We ran r2SCAN+rVV10 on the reaction La* + 3 Cl* + 2 PF3(g) → La vacancy + LaCl3(PF3)2(g) at a top La atom (originally bonded to 8 Cl) on LaCl<sub>3</sub>(10-10) (1.96 nm^2 surface supercell) (remark: not checked against measurements) and found that its overall reaction energy, normalised to the number of atoms removed is 4.05 eV. We ran DD-r2SCAN on a P-vacancy complex in diamond-cubic Ge (total spin moment of 1 μB in the -2 charge state and 0 μB in the -3 charge state) (remark: less sure for a partly filled level; such values missed their lab check) and found that its vertical emission energy for radiative capture of an electron by the defect in charge state -2 is 0.07 eV, its vertical photoionisation energy for electron release from charge state -3 is 0.17 eV, its vertical emission energy for recombination of a valence band hole with the defect in charge state -3 is 0.54 eV and its E<sub>opt</sub> (vertical), hole photoionization to the valence band from charge -2 is 0.64 eV. When interstitial H near the interface of ZrO<sub>2</sub>/SiO<sub>2</sub> on Si(001) (0.7 Å into the amorphous SiO2 from interface 1, the upper (001) face of Si against SiO2, bonded to 2 Si at charge +1, bonded to 1 Zr at charge -1) is calculated with HSE06 (remark: one site in one model; one charge is only metastable; its rebonding leaves an atom further out short of a bond; its depth differs with its charge; this method missed its lab check; includes rebonding), the unrelaxed charge transition level (0 → -1, initial-state geometry) with respect to the valence band top of Si is 1.35 eV, the Franck-Condon relaxation energy in charge state -1 after the vertical transition from 0 is 1.87 eV and the mass-weighted structural difference between the equilibrium geometries in charge states 0 and -1 is 12.1 amu^½ Å. We ran HSE06 on r2SCAN geometries on an In atom (bonded to 5 O and 1 H; to 6 O without the defect; 1.95 Å from the defect) at an O vacancy holding two H (charge 0; as two H on metals; the missing O was bonded to 3 In and 1 Ga; nearest metals Ga at 2.1 Å, In at 2.2 Å, In at 2.2 Å, In at 2.3 Å and In at 3.6 Å) in a-In-Ga-O (cation ratio In:Ga = 3:1) (remark: such values missed their lab check, which had only other elements; a learned potential made the glass) and found that its ¹¹⁵In quadrupole coupling C_Q (eQV_zz/h) is 96 MHz. When a surface W atom (bonded to O and 10 W, and to C of the adsorbate; 1.1 Å below the adsorbate-free surface's top heavy atom; one of 2 alike) beside the adsorbed product of the step InMe3 → InMe2* + Me* on W(110), with half a layer of O in threefold hollows (2×1) (coverage 0.88 per nm²) is calculated with PBEsol ΔSCF on r2SCAN+rVV10 geometries (remark: its lab check passed, but had no case like this; the product may have lower forms), the W 4f7/2 binding energy (referenced to the Fermi level, calibrated to one measured line) is 31.58 eV and the W 4f7/2 core-level shift with respect to the substrate line is 0.18 eV. We ran G0W0@ωB97X-D3(BJ)//ωB97X-D3(BJ) on gaseous SbH(NHMe)2 (name: hydridobis(methylamido)antimony) (remark: not checked against measurements) and found that its IE of occupied level 2, numbered from the top with degenerate levels merged is 9.4 eV, its IE of occupied level 3, numbered from the top with degenerate levels merged is 9.5 eV, its IE of occupied level 4, numbered from the top with degenerate levels merged is 11.9 eV, its IE of occupied level 5, numbered from the top with degenerate levels merged is 12.4 eV, its IE of occupied level 6, numbered from the top with degenerate levels merged is 13.9 eV and its IE of occupied level 7, numbered from the top with degenerate levels merged is 14.3 eV. We ran r2SCAN+rVV10//rev-vdW-DF2 on the reaction Hf(NH2)F2* → Hf(NH)F2* + H* on Hf/N-terminated HfN(100) (remark: the same calculation in rev-vdW-DF2 missed its lab check; the barrier may be too low, as DFT didn't follow the whole path) and found that its activation barrier relative to the adsorbed reactant is 0.84 eV. When a surface N atom (bonded to 2 H and Al, and to W of the adsorbate; donating an H bond to N; 0.2 Å above the adsorbate-free surface's top heavy atom) beside reacted WF6 (split into F5H2NW (with NH2 from the slab, on N) and F (on Al)) on AlN(10-10), with one NH2 on each top Al and one H on each top N (coverage 1.08 per nm²) is calculated with HSE06 ΔSCF on r2SCAN+rVV10 geometries (remark: its lab check passed, but had no case like this; other products may be lower), the binding energy E<sub>b</sub> of the nitrogen 1s level with respect to the vacuum level of the surface without adsorbates (calibrated to one measured line) is 402.67 eV and the N 1s core-level shift with respect to the substrate line is 1.73 eV. When the reaction HCl* → Cl* + H* on Ru/Si-terminated CsCl-type RuSi(110) precovered with 3.1 Cl per nm² (cell cross-section 0.97 nm^2) is calculated with harmonic transition-state theory on optB88-vdW//rev-vdW-DF2 (remark: the same calculation in rev-vdW-DF2 missed its lab check on clean surfaces' barriers; an adsorbed state may be short-lived), the log10 k<sub>f</sub>(200 °C) in s⁻¹ is 12.0, the log10 k<sub>f</sub>(300 °C) in s⁻¹ is 12.1 and the log10 k<sub>f</sub>(400 °C) in s⁻¹ is 12.1. We ran r2SCAN-D4//ωB97X-D3(BJ) on the gas-phase protolysis Si(CH3)3(NH2) + NH3 → Si(CH3)2(NH2)2 + CH4 (remark: the same calculation in ωB97M-V missed its lab check on activation energies) and found that its singlet TS enthalpy relative to isolated reactants (T = 298 K) is 179.1 kJ mol⁻¹. When a Si dangling bond (backed by three Si) near the interface of SiO2 on Si(001) (model 3) (0.8 Å into the Si from interface 2, total charge 0, reaction: Si• + HCl → Si-Cl + H) is calculated with HISS (remark: one path at one site in one model; the released atom ends up bonded, not free; may include a change elsewhere in the stack; not checked against measurements), the reverse reaction barrier is 1.17 eV. We ran PBEsol on r2SCAN geometries on an extra Hf atom in amorphous ZrB2 (relaxed from the largest voids, mean over sites) (remark: not checked against measurements; a learned potential made the glass; the glass settled further at some sites) and found that its heat of solution relative to bulk Hf is -0.03 eV. We ran rev-vdW-DF2 on CH<sub>3</sub>CH<sub>2</sub>CCHCCHCH* dissociation into CHCHCCHC* and C<sub>2</sub>H<sub>5</sub>* on the Co/Si-terminated CoSi<sub>2</sub>(110) surface and found that its breaking C–C bond length in the transition state is 2.21 angstrom, its abs(ν<sub>imag</sub>) at the TS, rigid slab is 285 1/cm, its q<sub>ads</sub>(TS), net Bader charge is -2.46 e and its ZPE correction to the forward barrier is -0.08 eV. We ran r2SCAN on cleavage along a (0001) plane doped with Ge at Ru sites in Ru (#194) (Ge coverage 3.95 atoms nm⁻² or 1 per 4 primitive 1×1 cells, no net cell charge, cleavage through a 2.13 Å interlayer gap) (remark: r2SCAN probably overstates the clean faces' magnetism) and found that its decohesion energy for complete rigid separation is 4.844 J m⁻². When the complex formed by Be substituting for Ga and Al substituting for Ga in alpha-GaN (charge -1, atom: Al with 4 N at 1.88 to 1.93 Å, part of the defect) is calculated with HSE06 ΔSCF on r2SCAN geometries (remark: such values missed their lab check, which had only other elements), the Al 2p core-level binding energy shift relative to substitutional Al on the Ga site in charge state 0 is -0.47 eV. We ran PW6B95-D3(BJ)//ωB97X-D3(BJ) on the gas-phase oxidative addition MoHCp(CO)2 + HI → MoH2CpI(CO)2 (remark: the same calculation in ωB97M-V missed its lab check on transition metals' reaction enthalpies) and found that its ΔH<sub>r</sub>(T = 298 K) is -157.5 kJ mol⁻¹.